[TiF6]²⁻/[TiF6]³⁻ redox couple in water by LC-ωPBE-D3(BJ)/SMD//B3LYP-D4 with no outer waters and a literature proton hydration energy (remark: the same calculation in ωB97M-V/SMD missed its lab check; the method's mean absolute error on like measurements is 0.44 V) => E° vs SHE -1.50 V
2-electron reduction of aqueous [TeO2F(OH)3]²⁻, with uptake of 2 H⁺, to [TeO2F(OH)]²⁻ and 2 H2O by PBE0-D3(BJ)/SMD//B3LYP-D4 with no outer waters (remark: the same calculation in ωB97M-V/SMD missed its lab check; the method's mean absolute error on like measurements is 0.38 V) => E° vs SHE 1.00 V
the aqueous half-reaction [WOF2(OH)2]⁻ + H2O + H⁺ + e⁻ ⇌ [WF2(OH)3(H2O)]⁻ by ωB97M-V/SMD//B3LYP-D4 with no outer waters (remark: this method missed its lab check; the method's mean absolute error on like measurements is 0.49 V) => E° vs SHE -1.06 V
aqueous reduction [WOF4(H2O)] + H⁺ + e⁻ → [WF4(OH)(H2O)] by ωB97M-V/SMD//B3LYP-D4 with no outer waters (remark: this method missed its lab check; the method's mean absolute error on like measurements is 0.49 V) => E° vs SHE -0.49 V
the aqueous half-reaction [TiOF(H2O)4]⁺ + H⁺ + e⁻ ⇌ [TiF(OH)(H2O)4]⁺ by r2SCAN-D4/SMD//B3LYP-D4 with no outer waters (remark: the same calculation in ωB97M-V/SMD missed its lab check; the method's mean absolute error on like measurements is 0.26 V) => E° vs SHE -0.44 V
one-electron reduction of [Cu(C4H4O4)(H2O)5] in water, yielding [Cu(C4H4O4)(H2O)]⁻ plus 4 free H2O, ligand, in any protonation state: succinate by ωB97M-V/SMD//B3LYP-D4 with no outer waters and a literature proton hydration energy (remark: this method missed its lab check; the method's mean absolute error on like measurements is 0.49 V) => E° vs SHE 0.39 V
aqueous half-reaction [Ru(NH3)3(H2O)4]⁴⁺ + e⁻ ⇌ [Ru(NH3)3(H2O)3]³⁺ + H2O by ωB97M-V/SMD//B3LYP-D4 with 12 explicit outer waters (remark: the method's mean absolute error on like measurements is 0.19 V) => E° vs SHE 2.25 V
the aqueous half-reaction [WO3F(OH)]²⁻ + H2O + e⁻ ⇌ [WO2F(OH)3]³⁻ by PBE0-D3(BJ)/SMD//B3LYP-D4 with no outer waters and a literature proton hydration energy (remark: the same calculation in ωB97M-V/SMD missed its lab check; the method's mean absolute error on like measurements is 0.38 V) => E° vs SHE -2.56 V
reduction half-reaction of [MoO3F(H2O)]⁻ in aqueous solution, [MoO3F(H2O)]⁻ + H2O + H⁺ + e⁻ → [MoOF(OH)3(H2O)]⁻ by ωB97M-V/SMD//B3LYP-D4 with no outer waters (remark: this method missed its lab check; the method's mean absolute error on like measurements is 0.49 V) => E° vs SHE 0.10 V
aqueous reduction [WOF(OH)2(H2O)2] + H⁺ + e⁻ → [WF(OH)3(H2O)2] by ωB97M-V/C-PCM//B3LYP-D4 with no outer waters (remark: the same calculation in ωB97M-V/SMD missed its lab check) => E° vs SHE -0.87 V
aqueous reduction [TiOF3(OH)]²⁻ + H⁺ + e⁻ → [TiF3(OH)2]²⁻ by LC-ωPBE-D3(BJ)/SMD//B3LYP-D4 with no outer waters (remark: the same calculation in ωB97M-V/SMD missed its lab check; the method's mean absolute error on like measurements is 0.44 V) => E° vs SHE -0.58 V
the aqueous half-reaction [WO2Cl2(OH)(H2O)]⁻ + H⁺ + e⁻ ⇌ [WOCl2(OH)2(H2O)]⁻ by ωB97M-V/SMD//B3LYP-D4 with 12 explicit outer waters (remark: the method's mean absolute error on like measurements is 0.19 V) => E° vs SHE -0.13 V